First-principles data

formula	space group	method	result
ThNI	Pmmn, No. 59	hybrid DFT (HSE06)	calculated Eg^dir 3.81 eV
GeTeS	P4̄, No. 81	r2SCAN+rVV10	calculated Eg^dir 1.10 eV
SnBiTlO₆	P312, No. 149	hybrid DFT (HSE06)	calculated Eg^dir 1.02 eV
LaCu3O6	P21/c	DFT (r2SCAN)	calculated Eg^dir 0.92 eV
AlK₃Sb₂	Ibam, No. 72	hybrid DFT (HSE06)	calculated Eg^dir 1.60 eV
Nb₃K₂Br₉	C2/m, No. 12	HSEsol	calculated Eg^dir 1.60 eV; crystallographic density Dx 4.29 g/cc; ΔE vs. competing phases -17 meV atom⁻¹
Ru(SCN)2	C2/m	hybrid DFT (HSE06)	calculated Eg^dir 2.45 eV
RbK2LiGe2Si2	Pmmn	hybrid DFT (HSE06)	calculated Eg^dir 2.09 eV; calculated Eg (with SOC) 1.96 eV
Co₂ClF₃	R3̄m, No. 166	r2SCAN+U+rVV10	calculated Eg^dir 3.94 eV
Th₃SbAs₃	R3c, No. 161	hybrid DFT (HSE06)	calculated Eg^dir 0.50 eV; calculated Eg (with SOC) 0.28 eV
Cr₇Lu₂N₉	R3̄, No. 148	hybrid DFT (HSE06)	calculated Eg^dir 2.40 eV; crystallographic density Dx 7.90 g/cc; ΔE vs. competing phases 65 meV atom⁻¹
Zr₃O₃N₂	Cmcm, No. 63	hybrid DFT (HSE06)	calculated Eg^dir 4.21 eV
Cr₃O₅	P1̄, No. 2	r2SCAN+U	calculated Eg^dir 1.66 eV
NiInO3	R3	hybrid DFT (HSE06)	calculated Eg^dir 2.24 eV; crystallographic density Dx 6.96 g/cc
Ca₃Li₅RbB₂₁F₆	P4/mmm, No. 123	hybrid DFT (HSE06)	calculated Eg^dir 0.41 eV
CoGe2S4	C2	hybrid DFT (HSE06)	calculated Eg^dir 1.73 eV